{"formula": "ordered Hf0.75Ti0.25N", "sg": "Cmmm", "xc": "r2SCAN+rVV10", "N(E) within ~0.2 eV of E_F [states/eV per atom]": 0.359}
{"formula": "Nb7Au", "sg": "P4/mmm", "case": "at 16 GPa", "xc": "optPBE-vdW", "N(E) within ~0.2 eV of E_F [states/eV per atom]": 0.860}